DFT results

Q: What does r²SCAN+rVV10 give for the reaction GeH4(g) → GeH3* + H* (dissociative adsorption; GeH3 goes to the In atom and H to the P atom) at the two atoms of one dimer (bare In and bare P) on clean InP(001) (2×4) surface reconstructed with mixed dimers (slab area 2.77 nm² per cell) (remark: charges from the smooth valence density)?
A: The Bader charge on the reacting In atom in the transition state is 0.44 e, the Bader charge on the reacting P atom in the transition state is -0.76 e, the Bader charge on the reacting Ge atom in the transition state is 0.82 e and the Bader charge on the reacting H atom in the transition state is -0.09 e.